Computed values

KNd$_{3}$Te$_{8}$ (P2$_{1}$/c) by r2SCAN+rVV10 → m$_{h}$* along c 0.15 m_e, b-axis hole effective mass 0.32 m_e, effective mass of holes normal to the (100) plane 13 m_e